PBEsol predicts that Ba2MnNiAs2N (#1) (magnetic moments in a 120° spiral) has a DOS within ~0.4 eV of EF of 0.520 states/eV per atom, a largest local spin magnetic moment μ_spin of 1.131 μ_B and a ΔE vs. the calculation with initially parallel spins of 29.52 meV per Mn atom.
PBEsol+SOC gives Co4Si (#87) (ferromagnetic order) a DOS within ~0.4 eV of EF of 1.299 states/eV per atom, a largest local spin magnetic moment μ_spin of 1.177 μ_B and a magnitude of the largest atomic orbital magnetic moment of 0.058 μ_B.
LDA gives LuCoAl4 (#63) a DOS within ~0.4 eV of EF of 0.381 states/eV per atom.
LAK gives Mg2LaNi9 (R-3m) a DOS within ~0.4 eV of EF of 0.791 states/eV per atom.
PBEsol predicts that Ba2LuWO6 (#123) (ordered, space group P4/mmm, 33% unlike pairs) has a DOS within ~0.4 eV of EF of 0.276 states/eV per atom and an energy relative to the Fm-3m ordering of 107.7 meV per atom.
SCAN+rVV10 gives AgCd2GaO4 (#42) a DOS within ~0.4 eV of EF of 0.253 states/eV per atom.
HSE06 gives AuSbAs (P213) a DOS within ~0.4 eV of EF of 0.341 states/eV per atom.
r2SCAN gives Co21B6Sn2 (Fm-3m) a DOS within ~0.4 eV of EF of 0.928 states/eV per atom, a spin polarization near EF of -56.88 % and a largest local spin magnetic moment μ_spin of 2.075 μ_B.
rev-vdW-DF2 predicts that In2GaSb3 (C2/m) (C2/m order) has a DOS within ~0.4 eV of EF of 0.581 states/eV per atom.
r2SCAN+D3(BJ) predicts that WV3S4Se2Te2 (#156) has a DOS within ~0.4 eV of EF of 0.268 states/eV per atom, a spin polarization near EF of -22.45 % and a largest local spin magnetic moment μ_spin of 1.199 μ_B.
r2SCAN+rVV10 predicts that ScGe3BiTe6 (#160) (under 2 GPa pressure) (remark: doubtful: the average over energy may be far from the value at the Fermi level itself, and can even change the other way) has a DOS within ~0.4 eV of EF of 0.313 states/eV per atom.
LDA gives VNbO4 (#11) a DOS within ~0.4 eV of EF of 0.417 states/eV per atom, a spin polarization near EF of 48.42 % and a largest local spin magnetic moment μ_spin of 1.099 μ_B.